Computed values

La6PtZn5 (space group Cmmm)
functional: r2SCAN
imaginary part of the interband dielectric function at 3 eV: 7.6
imaginary part of the interband dielectric function at 5 eV: 8.8

Fe2IrSi (space group Immm)
functional: r2SCAN
imaginary part of the interband dielectric function at 0.5 eV: 21
imaginary part of the interband dielectric function at 0.75 eV: 17
imaginary part of the interband dielectric function at 1 eV: 16
imaginary part of the interband dielectric function at 1.25 eV: 22
imaginary part of the interband dielectric function at 1.5 eV: 26
imaginary part of the interband dielectric function at 2 eV: 18